First-principles data

## ordered Hf0.5Zr0.25Ti0.25N (space group Cmmm), under +3.6% shear between [001] and [010]
DFT-PBE results
near-Fermi-level density of states (DOS, window half-width ≈ 0.2 eV): 0.373 states/eV per atom
E_strain: 6.049 meV per atom
shear stress τ: 4.728 GPa

## NaHg2 (space group Fd-3m)
WC results
near-Fermi-level density of states (DOS, window half-width ≈ 0.2 eV): 0.363 states/eV per atom